{"compound": "a free-standing (001) film of 6 cation layers cut from polar orthorhombic (Pca21) HfO2", "system": "polar axis c, at -3% biaxial strain, with 1 × (OH⁻ added on the positive face and H⁺ added on the negative face) per 25 Å² cell", "method": "r²SCAN+rVV10", "remark": "not checked against measurements", "(d_1,2 − d_bulk)/d_bulk for cation planes numbered from the +P face [%]": -2.9, "(d_2,3 − d_bulk)/d_bulk for cation planes numbered from the +P face [%]": -0.2, "(d_3,4 − d_bulk)/d_bulk for cation planes numbered from the +P face [%]": -0.2, "(d_4,5 − d_bulk)/d_bulk for cation planes numbered from the +P face [%]": 0.3, "(d_5,6 − d_bulk)/d_bulk for cation planes numbered from the +P face [%]": -0.6}